Computed values

GGA-PBEsol run on Mg3ZnSe4 (P-43m, #215) (remark: without LO-TO splitting) finished: maximum zone-center phonon frequency (no LO-TO splitting) = 304 cm^-1